Compound; Space group; Theory; Result; observed
Li2InPb; Fm-3m; GGA-PBEsol; "mass density 6.931 g/cm3; mean NN distance 2.968 angstrom; unit cell dimension a 6.853 angstrom; In-site bond length averaged over the 8 nearest neighbours 2.968 angstrom"; -
CoSb2; Pa-3; GGA-PBEsol; "mass density 8.543 g/cm3; mean NN distance 2.542 angstrom; unit cell dimension a 6.172 angstrom; shortest interatomic distance involving Co 2.542 angstrom"; CoSb2 (P21/c): density 8.34 g/cm³ (300 K)